| formula | symmetry | system | functional | remark | result |
|---|---|---|---|---|---|
| Hf2Fe12P7 | P-6 | Zr substituting for Hf (18-fold site), 1 in 4 | PBEsol+DMFT | - | largest lasting moment of a d shell in the paramagnet 0.447 μB; largest instantaneous moment of a d shell 1.808 μB |
| MoAl4 (100) | I4/m | 6.5 Å film | PBEsol+DMFT | - | largest lasting moment of a d shell in the paramagnet 0.231 μB; largest instantaneous moment of a d shell 1.774 μB; mass enhancement of the quasiparticles 1.135 |
| Y2C3N6 | C2/m | ruthenium on the yttrium site (RuY), 1 in 6 | PBEsol+DMFT | - | largest lasting moment of a d shell in the paramagnet 0.885 μB; largest instantaneous moment of a d shell 1.447 μB |
| YRhZn4 | F-43m | scandium on the yttrium site (ScY), 1 in 4 | PBEsol+DMFT | - | largest lasting moment of a d shell in the paramagnet 0.000 μB; largest instantaneous moment of a d shell 1.120 μB |
| La2Cu2O5 | Pbam | - | PBEsol+DMFT | - | largest lasting moment of a d shell in the paramagnet 0.778 μB; largest instantaneous moment of a d shell 0.921 μB |
| CaCo2B2N (100) | I4/mmm | 3.4 Å film | PBEsol+DMFT | - | largest lasting moment of a d shell in the paramagnet 0.737 μB; largest instantaneous moment of a d shell 1.510 μB; mass enhancement of the quasiparticles 2.541 |
| Mn3ReAu4Ga8 | Fmm2 | - | PBEsol+DMFT | - | largest lasting moment of a d shell in the paramagnet 2.913 μB; largest instantaneous moment of a d shell 3.195 μB |
| Co3InN | Pm-3m | Cd substituting for In, 1 in 7 | PBEsol+DMFT | - | largest lasting moment of a d shell in the paramagnet 0.602 μB; largest instantaneous moment of a d shell 1.505 μB |
| MnGa2SbO8 | Cmmm | silicon on the gallium site (SiGa), 1 in 4 | PBEsol+DMFT | - | largest lasting moment of a d shell in the paramagnet 2.949 μB; largest instantaneous moment of a d shell 3.166 μB |
| TaFeGe | P-62m | - | PBEsol+DMFT | - | largest lasting moment of a d shell in the paramagnet 0.614 μB; largest instantaneous moment of a d shell 1.850 μB; mass enhancement of the quasiparticles 1.611 |
| NbFe2In (110) | Fm-3m | 8.6 Å film | PBEsol+DMFT | - | largest lasting moment of a d shell in the paramagnet 1.454 μB; largest instantaneous moment of a d shell 2.200 μB; mass enhancement of the quasiparticles 2.669 |
| VSnPt2Se8 | P2/m | - | PBEsol+DMFT | - | largest lasting moment of a d shell in the paramagnet 1.561 μB; largest instantaneous moment of a d shell 2.240 μB |
| YMn2Si2 | I4/mmm | molybdenum on the manganese site (MoMn), 1 in 10 | PBEsol+DMFT | - | largest lasting moment of a d shell in the paramagnet 1.945 μB; largest instantaneous moment of a d shell 2.597 μB |
| Hf3Co2Cu | P4/mmm | cadmium on the copper site (CdCu), 1 in 4 | PBEsol+DMFT | - | largest lasting moment of a d shell in the paramagnet 0.513 μB; largest instantaneous moment of a d shell 1.505 μB |
| BaCo2F6 | P-31m | - | PBEsol+DMFT | - | largest lasting moment of a d shell in the paramagnet 2.929 μB; largest instantaneous moment of a d shell 2.941 μB |
| HfFeIrGa | F-43m | (110) surface, 4.3 Å film | PBEsol+DMFT | - | largest lasting moment of a d shell in the paramagnet 1.564 μB; largest instantaneous moment of a d shell 2.215 μB; mass enhancement of the quasiparticles 2.822 |
| Hf3Cr2C2N3 | R3m | - | PBEsol+DMFT | - | largest lasting moment of a d shell in the paramagnet 1.664 μB; largest instantaneous moment of a d shell 2.409 μB |
| CuSiO3 | Pmma | Se substituting for Cu, 1 in 8 | PBEsol+DMFT | not the ground state | largest lasting moment of a d shell in the paramagnet 0.875 μB; largest instantaneous moment of a d shell 0.944 μB |
| BaFe2B2O7 | R32 | - | PBEsol+DMFT | not the ground state | largest lasting moment of a d shell in the paramagnet 4.679 μB; largest instantaneous moment of a d shell 4.708 μB |
| MnRu2As (110) | Fm-3m | 6.3 Å film | PBEsol+DMFT | - | largest lasting moment of a d shell in the paramagnet 3.774 μB; largest instantaneous moment of a d shell 3.898 μB |
| V6W5Mo (001) | Immm | 12.9 Å film | PBEsol+DMFT | - | largest lasting moment of a d shell in the paramagnet 0.282 μB; largest instantaneous moment of a d shell 1.881 μB; mass enhancement of the quasiparticles 1.159 |
| Co21B6Sn2 | Fm-3m | manganese on the cobalt site (MnCo) (12-fold site), 1 in 21 | PBEsol+DMFT | - | largest lasting moment of a d shell in the paramagnet 2.091 μB; largest instantaneous moment of a d shell 2.837 μB |
| Mn3P (001) | Cmcm | 6.9 Å film | PBEsol+DMFT | not the ground state | largest lasting moment of a d shell in the paramagnet 3.872 μB; largest instantaneous moment of a d shell 3.957 μB |
| Nb2CrPt9 | P4/mmm | neutral missing platinum atom (VPt) (site 2 of 4), 24-atom cell | PBEsol+DMFT | - | largest lasting moment of a d shell in the paramagnet 4.252 μB; largest instantaneous moment of a d shell 4.349 μB |
| Sr2RuAgO6 | R3 | cesium on the strontium site (CsSr) (6-fold site), 1 in 8 | PBEsol+DMFT | - | largest lasting moment of a d shell in the paramagnet 1.716 μB; largest instantaneous moment of a d shell 2.240 μB |
| Ni2B | I4/mcm | sodium on the nickel site (NaNi), 1 in 16 | PBEsol+DMFT | - | largest lasting moment of a d shell in the paramagnet 0.084 μB; largest instantaneous moment of a d shell 1.041 μB |
| Ti3S | Cmcm | (010) surface, 9.2 Å film | PBEsol+DMFT | - | largest lasting moment of a d shell in the paramagnet 0.383 μB; largest instantaneous moment of a d shell 1.694 μB; mass enhancement of the quasiparticles 1.274 |
| LaIrNi2 | R3m | - | PBEsol+DMFT | - | largest lasting moment of a d shell in the paramagnet 0.111 μB; largest instantaneous moment of a d shell 1.048 μB |
| IrCo3Si2 | Pmc21 | neutral Ir-on-Co antisite (next to 4 Si), 24-atom cell | PBEsol+DMFT | - | largest lasting moment of a d shell in the paramagnet 0.437 μB; largest instantaneous moment of a d shell 1.448 μB |
| RhNi3 (0001) | P6_3/mmc | 4.1 Å film | PBEsol+DMFT | - | largest lasting moment of a d shell in the paramagnet 0.450 μB; largest instantaneous moment of a d shell 1.235 μB; mass enhancement of the quasiparticles 2.322 |
| Mn3SnGe2 | P6/mmm | - | PBEsol+DMFT | - | largest lasting moment of a d shell in the paramagnet 2.018 μB; largest instantaneous moment of a d shell 2.659 μB |
| PdNiF6 | R-3 | - | PBEsol+DMFT | - | largest lasting moment of a d shell in the paramagnet 1.886 μB; largest instantaneous moment of a d shell 1.919 μB |